Q: What does r²SCAN give for an O atom (bonded to 3 In and 1 Ga; 3.23 Å from the defect) at interstitial H (charge -1; as H on metal; nearest metals In at 1.9 Å, Ga at 1.9 Å, Zn at 2.6 Å, Ga at 2.8 Å and Zn at 3.1 Å) in In-Ga-Zn oxide (amorphous, 1:4:1 metal atomic ratio) (remark: such values missed their lab check; a learned potential made the glass; usually not the lowest form at this charge; includes a lasting rearrangement of the glass)?
A: The quadrupole coupling C_Q of ¹⁷O is 2.08 MHz and the field-gradient asymmetry η is 0.27.

Task: estimate the HSE06 on r²SCAN geometries result for an O atom (bonded to 2 In, 1 Ga and 1 Zn; 2.75 Å from the defect) at an O vacancy holding one H (charge -1; as H on metal; the missing O was bonded to 2 In, 1 Ga and 1 Zn; nearest metals Ga at 1.6 Å, In at 2.1 Å, In at 2.2 Å, Zn at 2.9 Å and Zn at 3.0 Å) in In-Ga-Zn oxide (amorphous, 3:2:1 metal atomic ratio) (remark: such values missed their lab check; a learned potential made the glass; it may ionize in a larger cell; metals trap two of the electrons, and in HSE06 such forms are almost never as stable as charge +1).
Answer: quadrupole coupling C_Q of ¹⁷O -3.92 MHz

Q: What does LAK on r²SCAN geometries give for an O atom (bonded to 2 In and 1 Ga; 1.77 Å from the defect) at interstitial H (charge -1; as a hydroxyl; nearest metals Ga at 2.3 Å, Ga at 2.4 Å, In at 2.6 Å, In at 2.8 Å and Ga at 3.0 Å) in indium gallium oxide (amorphous, 2 In per 1 Ga) (remark: such values missed their lab check; a learned potential made the glass; it may ionize in a larger cell; metals trap two of the electrons, and in HSE06 such forms are almost never as stable as charge +1; includes a lasting rearrangement of the glass; the sign means little, as η is near 1)?
A: The quadrupole coupling C_Q of ¹⁷O is -4.67 MHz.

Q: What does HSE06 on r²SCAN geometries give for an O atom (bonded to 1 In and 2 Ga; 2.77 Å from the defect) at interstitial H (charge -1; as H on metal; nearest metals Ga at 1.6 Å, Ga at 2.9 Å, In at 3.4 Å, In at 3.4 Å and Ga at 3.5 Å) in indium gallium oxide (amorphous, 1 In per 5 Ga) (remark: such values missed their lab check; a learned potential made the glass; usually not the lowest form at this charge)?
A: The quadrupole coupling C_Q of ¹⁷O is 5.34 MHz.

Task: estimate the r²SCAN result for an O atom (bonded to 4 In; 3.50 Å from the defect) at an O vacancy holding two H (charge +2; as one H on metal and a hydroxyl; the missing O was bonded to 2 In and 1 Zn; nearest metals Zn at 1.8 Å, In at 2.2 Å, In at 2.5 Å, In at 3.4 Å and In at 3.4 Å) in indium zinc oxide (amorphous, 5 In per 1 Zn) (remark: such values missed their lab check; a learned potential made the glass).
Answer: quadrupole coupling C_Q of ¹⁷O 3.68 MHz and field-gradient asymmetry η 0.43

Task: estimate the LAK on r²SCAN geometries result for an O atom (bonded to 3 In and 1 Zn at 2.04 to 2.17 Å) (the higher in coupling of 2 such) in indium zinc oxide (amorphous, 2 In per 1 Zn) (defect-free, quenched sample 5) (remark: such values missed their lab check; a learned potential made the glass).
Answer: quadrupole coupling C_Q of ¹⁷O 3.31 MHz

Q: What does LAK on r²SCAN geometries give for an O atom (bonded to 2 In and 1 Ga; 3.42 Å from the defect) at an O vacancy with one H 3.7 Å away (charge -1; as H on metal; the missing O was bonded to 1 In and 2 Zn; the metals nearest to the vacant site are In at 1.7 Å, Zn at 1.8 Å, Zn at 1.9 Å, Zn at 2.5 Å and Zn at 3.2 Å) in low-density non-crystalline InGaZnO<sub>4</sub> (mass density 5.24 g/cm³) (remark: such values missed their lab check; a learned potential made the glass; metals trap two of the electrons, and in HSE06 such forms are almost never as stable as charge +1)?
A: The quadrupole coupling C_Q of ¹⁷O is 5.21 MHz.

Q: What does LAK on r²SCAN geometries give for an O atom (bonded to 3 Ga; 3.42 Å from the defect) at an O vacancy holding one H (charge -1; as H on metal; the missing O was bonded to 3 Ga; nearest metals Ga at 1.8 Å, Ga at 1.8 Å, Ga at 1.9 Å, Zn at 3.6 Å and Ga at 3.6 Å) in amorphous Ga-Zn oxide (Ga:Zn = 5:1) (remark: such values missed their lab check; a learned potential made the glass; metals trap two of the electrons)?
A: The quadrupole coupling C_Q of ¹⁷O is 5.44 MHz.

Q: What does r²SCAN give for an O atom (bonded to 3 Ga; 2.61 Å from the defect) at interstitial H (charge -1; as a hydroxyl; nearest metals In at 2.7 Å, In at 2.9 Å, Ga at 3.1 Å, Ga at 3.2 Å and In at 3.2 Å) in amorphous In-Ga-Zn oxide (In:Ga:Zn = 1:2:1) (remark: such values missed their lab check; a learned potential made the glass; metals trap two of the electrons, and in HSE06 such forms are almost never as stable as charge +1; includes a lasting rearrangement of the glass)?
A: The quadrupole coupling C_Q of ¹⁷O is 5.35 MHz and the field-gradient asymmetry η is 0.34.